cubic BaSrNb2O6 (Fm-3m) ((001) biaxial strain, ε∥ = -2.25%, ε⊥ = 0) was studied in DFT-PBE, where its avg. NN distance rNN equals 2.173 Å, its shortest Nb nearest-neighbour distance equals 1.998 Å and its maximum distance from Nb to its first-shell neighbors equals 2.044 Å.

trigonal CoAg2Al (P3m1) (under uniaxial strain of +1.5% in the [11-20] direction) was studied in PET-OMat-S (machine-learned potential), where its V/N equals 15.4 Å³/atom.